With a mean-field microkinetic model on optB88-vdW//rev-vdW-DF2 (worse than guessing on published processes), we obtain for thermal ALD of Cu on Cu(111) from [CuCl]3, then B2H6 (doses: 10 Pa for 2 s then 100 Pa for 10 s, with 5 s purges) (remark: this model missed its lab check; growth may be false or begin too cold, as the functionals may put it too far downhill; self-limited growth, with solid B favoured; the cycles swing, perhaps falsely, and their mean is taken) a net Cu growth per cycle (300 °C) of 6.7 atoms/nm².